First-principles data

GaN(10-10), with one F on each top Ga and one H on each top N, band of the antisymmetric Ga-N stretch of NH bonded to three Ga (mixed with the skeletal bend at NH bonded to three Ga; skeletal bend at Ga bonded to F and three N; 11 modes per cell), in-plane cell area of 1.0 nm² / r²SCAN+rVV10 (remark: less sure, as it couples to atoms that were held) / share of the named motion in the band 60 %
a-InGaO (In:Ga = 3:1), O atom (bonded to 3 In; 3.26 Å from the defect) at an O vacancy holding one H (charge +1; as H on metal; the missing O was bonded to 1 In and 2 Ga; nearest metals Ga at 2.1 Å, In at 2.3 Å, Ga at 2.7 Å, Ga at 3.3 Å and In at 3.5 Å) / r²SCAN (remark: such values missed their lab check; a learned potential made the glass) / quadrupole coupling C_Q of ¹⁷O 5.83 MHz / field-gradient asymmetry η 0.53